crystal, space group, theory, remark, energy of formation [eV per atom], experimental value
cesium lanthanum aluminum arsenide (CsLaAl2As2), Pm, MS2, doubtful: it includes the strain energy of another functional's geometry, -0.52, -
CePdSn, F-43m, r2SCAN+rVV10, -, -0.83, -
B2 RuZr, Pm-3m, PET-OMAD-S (machine-learned potential), -, -0.65, formation enthalpy = -150 kJ/mol (calorimetry)
lithium manganese titanium fluoride (Li2MnTiF8), I-4, PBE+U, -, -3.33, -
TaNbV3Mn intermetallic, R3m, MACE-MPA-0 (machine-learned potential), -, -0.19, -
GeSiCSn, Pmm2, DFT-PBEsol, doubtful: it includes the strain energy of another functional's geometry, 0.42, -
GaAlNP, P3m1, PET-OMat-S (machine-learned potential), -, -0.41, -
Be3CuO4, Amm2, DFT-PBE, -, -2.03, -